First-principles data

r²SCAN+rVV10 gives interstitial W inside the layer in free-standing monolayer WS2 (2H) under 2% biaxial compression (remark: the same atoms are lower as another defect; not checked against measurements) a defect formation energy in the neutral charge state, with the W chemical potential set by bcc W of 6.42 eV, an E_form of the neutral defect, W-rich of 6.42 eV and an E_form of the neutral defect, S-rich of 8.92 eV. r²SCAN+rVV10 gives an adatom of Pd on free-standing monolayer 2H-WSe2 (remark: not checked against measurements) a formation energy for charge state q = 0, with μ_Pd from face-centered cubic Pd of 2.17 eV. r²SCAN+rVV10 gives substitutional NH2 on the Se site in a freestanding 2H-MoSe2 monolayer (remark: not checked against measurements) a formation energy when neutral (from N2 gas, H2 gas and solid Se) of 1.11 eV. r²SCAN+rVV10 predicts that Hf adatom on free-standing monolayer 2H-MoS2 (remark: the same atoms are lower as another defect; not checked against measurements) has a ΔH_f for q = 0 with hcp Hf as the reservoir of 3.63 eV. HSE06 predicts that free-standing h-BN monolayer with an Pt adatom (remark: a hybrid suits the metal reservoir poorly; not checked against measurements) has a formation energy for charge state q = 0, with μ_Pt from face-centered cubic Pt of 3.71 eV. r²SCAN+rVV10 predicts that Al-for-Mo substitution in a freestanding 2H-phase MoTe2 monolayer (remark: a lower bound, as the guest's own compounds aren't counted; not checked against measurements) has an E^f(q = 0) at the Mo-rich limit, Al chemical potential set by bulk fcc Al of 2.16 eV and an E^f(q = 0) at the Te-rich limit, Al chemical potential set by bulk fcc Al of 1.50 eV. rev-vdW-DF2 gives an adatom of In on free-standing monolayer InSe (remark: depends on the cell's size; not checked against measurements) a neutral-state formation energy with the In chemical potential set to elemental solid In of 0.70 eV, an E_form of the neutral defect, In-rich of 0.70 eV and an E_form of the neutral defect, Se-rich of 1.58 eV.